At the r²SCAN level, the (01-16) facet of Ti3Ga2N2 (P-3m1) shows a work function of 3.8 eV.
According to r²SCAN, the (132) surface of Ac2SnO (Cmcm) has a work function of 2.7 eV.
At the r²SCAN level, the (010) facet of Co2WN3 (Imm2) shows a work function of 4.7 eV.
According to r²SCAN, the (015) facet of MoPt2-type WPt2 has a work function of 5.3 eV.
According to r²SCAN, the (001) facet of TmV17B36 (Cmmm) has a work function of 3.1 eV.
According to r²SCAN, the (001) surface of W3Ge (P4/nmm) has a work function of 4.5 eV.
According to GGA-PBEsol, the (021) surface of Ti5Ge4 (Pnma) has a work function of 4.1 eV.
According to r²SCAN, the (211) surface of Eu3GaO (Imma) has a work function of 2.8 eV.
At the r²SCAN level, the (111) facet of CoNi2PtSi8 (P4/mmm) (spin polarisation off) shows a work function of 4.8 eV.
At the r²SCAN+rVV10 level, the (111) facet of NdCuBi2 (P4/nmm) shows a work function of 4.0 eV.
At the r²SCAN+rVV10 level, the (11-22) surface of Cd2Zn (P-3m1) shows a work function of 4.1 eV.
At the r²SCAN level, the (100) surface of ZrIrAu (Cmcm) shows a work function of 4.4 eV.
According to r²SCAN, the (100) surface of Cu2GeSe2S (Imm2) has a work function of 5.3 eV.
At the r²SCAN level, the (001) surface of NaTa11B4Bi2 (Pmmm) shows a work function of 1.8 eV.
At the r²SCAN level, the (011) facet of CuSbTe (Pnma) shows a work function of 4.8 eV.
According to r²SCAN, the (110) facet of TiNb3SiS4 (I4/mcm) has a work function of 5.4 eV.
At the r²SCAN+rVV10 level, the (0001) facet of La4Ir11 (P-3m1) shows a work function of 2.8 eV.
According to r²SCAN, the (105) facet of MgTi4C2N3 (Immm) has a work function of 3.6 eV.
According to r²SCAN, the (0001) facet of Hf4AsN4Te (P-6m2) has a work function of 5.5 eV.
According to r²SCAN, the (131) facet of HfIr (Cmcm) has a work function of 4.3 eV.
According to r²SCAN+rVV10, the (10-10) facet of tricopper arsenide (P6_3/mmc) has a work function of 4.9 eV.
At the r²SCAN level, the (001) surface of Zr5Pd6Sn9 (Pnna) shows a work function of 4.9 eV.
According to r²SCAN, the (0001) facet of Co2PdO4 (P-3m1) has a work function of 7.8 eV.
According to r²SCAN, the (0001) facet of HfInB (P-3m1) has a work function of 4.1 eV.
According to r²SCAN, the (131) surface of TiGeSi (Cmcm) has a work function of 4.5 eV.
According to r²SCAN, the (103) facet of Y2RuIr (P4/mmm) has a work function of 3.5 eV.
At the r²SCAN level, the (001) facet of NaCoAl4 (Pmma) (spin polarisation off) shows a work function of 2.8 eV.
According to r²SCAN, the (10-2) facet of Sr3Al10Si2 (C2/m) has a work function of 3.8 eV.
According to r²SCAN+rVV10, the (10-14) surface of AcO (R-3m) has a work function of 2.9 eV.
According to r²SCAN, the (10-10) surface of Pt3AgSn4 (P-3m1) has a work function of 4.4 eV.
According to r²SCAN, the (021) surface of LuGe2 (Cmcm) has a work function of 4.5 eV.
At the r²SCAN level, the (010) facet of Cs2NiPt3Ge4 (C222) (spin polarisation off) shows a work function of 0.8 eV.